Simulation summary

[r²SCAN+rVV10] hydroxylated monoclinic HfO2(-111), with 2.3 terminal OH and 2.3 bridging OH per nm², surface O atom (bonded to 3 Hf, and to Si of the adsorbate; 1.0 Å below the adsorbate-free surface's top heavy atom) beside reacted SiCl4 (split into Cl3Si (on Hf and O) and Cl (on Hf)), coverage 0.76 per nm² (remark: other products may be lower): shortest O–Hf bond = 2.30 angstrom, largest bond length d(O–Hf) = 2.39 angstrom, oxygen–silicon bond distance to the adsorbate = 1.75 angstrom